Simulation summary

Calculations on stishovite (silicon dioxide) with BKS (force field) yield a structural energy difference relative to the P6222 form of -62.14 meV/atom.